DFT results

## Ir4Sb3Te5 (R3, rhombohedral)
r2SCAN results
magnetic moment: 0.00 μB/atom

## Zr9W3CuC11 (Amm2), no spin
r2SCAN results
calculated band gap: 0.00 eV

## PaOI3 (Pnma, orthorhombic), Pa-site Zr
r2SCAN+rVV10, against HSE06's band edges results
defect's deepest level, from the nearer band edge: 0.68 eV
dopant acceptor level above the valence-band top: 0.68 eV

## CuGa (P-6m2)
PBEsol results
volume: 13.4 Å³/atom

## MoRe2Al(110) surface (Fm-3m, cubic)
r2SCAN results
surface energy: 2.77 J/m2

## Y4ZrNi25 (Cmmm)
r2SCAN results
root-mean-square Fermi velocity: 2.99 10⁵ m/s
plasma frequency along a: 3.62 eV
plasma frequency along b: 3.04 eV
plasma frequency along c: 4.06 eV

## Sr8Ti7SiO24 (Pm-3m)
r2SCAN results
shear modulus: 127 GPa
Young's modulus: 311 GPa

## Ti16Sn3TeO40 (P1, triclinic)
r2SCANh results
calculated band gap with spin-orbit coupling: 2.30 eV
density: 4.85 g/cm³
energy above competing phases: 45 meV/atom

## Zr8RuRh3Cu4Sn8 (P-4, tetragonal)
r2SCAN results
density: 7.89 g/cm³
energy above competing phases: -19 meV/atom
cohesive energy: 5.22 eV/atom
states at Fermi level: 0.48 per eV per atom

## OsSeS(011) surface (Pmn2_1, orthorhombic)
r2SCAN results
remark: may be polar
surface energy: 1.33 J/m2

## Ti5Pt2B8 (P-3m1)
r2SCAN results
shear modulus: 163 GPa
Young's modulus: 397 GPa

## Hf2Al3C4(0001) surface (P6_3/mmc, hexagonal)
RPBE results
adsorption energy of N by RPBE: -0.62 eV